Crystal  Space group  System  Functional  Remark  Principal ¹⁷⁷Hf hyperfine value (smallest in size) [MHz]  Principal ¹⁷⁷Hf hyperfine value (middle in size) [MHz]  Principal ¹⁷⁷Hf hyperfine value (largest in size) [MHz]
monoclinic HfO<sub>2</sub>  P2<sub>1</sub>/c, No. 14  lanthanum replacing hafnium next to an interstitial hydrogen atom, charge -1, spin 1/2, about C1 symmetry, nucleus: Hf with 7 O at 2.05 to 2.26 Å, 3.46 Å from the atom with the most spin  HSE06 hybrid DFT  hardly checked against measurements for such a metal; this charge is never the stable one; the orbital term is left out, and may be large; the isotropic part lacks core polarization  11.5  12.6  13.0